Calculated properties

r2SCAN+rVV10//rev-vdW-DF2 run on IrCl(CO)3* → IrCl(CO)2* + CO* on Al/Ir-terminated IrAl(110) with 15.6 Ir/nm² preadsorbed, 1.02 nm² surface supercell (remark: the same calculation in rev-vdW-DF2 missed its lab check on clean surfaces' barriers; the barrier may be far too high, as the path may not begin at the reactant's lowest pose; the clean surface's value is doubtful) finished: energy of the transition state less that on the clean surface, both relative to the gas = -0.54 eV
r2SCAN-D4/SMD//B3LYP-D4 with 12 explicit outer waters run on complexation reaction [Ce(H2O)8]³⁺ + C7H4O3²⁻ = [Ce(C7H4O3)(H2O)6]⁺ + 2 H2O in water, ligand, in any protonation state: salicylate (remark: the same calculation in ωB97M-V/SMD missed its lab check; the method's mean absolute error on like measurements is 2.9 log units; Ce's f orbital was held fixed, which can move it by several kJ/mol) finished: log10 of the binding constant at 25 °C = 11.1